First-principles data

With DFT-r2SCAN, we obtain for Pt at the coincidence interface of Mo(110) with TiN(001) (most stable site, one solute atom per 0.84 nm², matched at 12:10 surface cells, rotated by 26.2°, TiN strained by -1.9% and -4.1%) (remark: an idealized interface, with no sites tried inside the TiN) a r$_{min}$(Pt–N) measured from the solute of 2.18 Å, a r$_{min}$(Pt–Mo) measured from the solute of 2.63 Å, a r$_{min}$(Pt–Ti) measured from the solute of 2.78 Å, a Bader charge of the Pt solute of -1.15 e and an atomic volume of the Pt solute (Voronoi) of 16.9 Å3.